Computed values

A surface Mo atom (bonded to 10 Mo, and to 2 C and W of the adsorbate; 0.1 Å above the adsorbate-free surface's top heavy atom) beside the adsorbed product of the step W(CO)6 → W(CO)5* + CO* on clean Mo(110) (surface coverage 0.89 nm⁻²) was studied in PBEsol ΔSCF on r²SCAN+rVV10 geometries (remark: its lab check passed, but had no case like this; the product may have lower forms), where its Mo 3d5/2 binding energy (referenced to the Fermi level, calibrated to one measured line) equals 227.81 eV and its Mo 3d5/2 core-level shift with respect to the substrate line equals -0.09 eV.